First-principles data

r²SCAN+rVV10 gives the reaction Sn-O + HF → Sn-F + H-O of one molecule with one Sn-O bond in amorphous ZnSnO3 (at one 2.05 Å bond picked for a low transition state, with the attacked Sn bonded to 6 O, and the leaving O to 3 Sn at angles of 109° and 144° to the bond, in the product) (remark: a learned potential made the glass; other bonds change too; the attacked bond doesn't fully break) a net Bader charge of the tin atom under attack of 2.56 e, a net atomic charge of the leaving O from Bader analysis of -1.31 e, an AIM charge on the fluorine atom from the reactant molecule of -0.80 e and a Bader effective charge of the H atom that undergoes transfer of 0.66 e.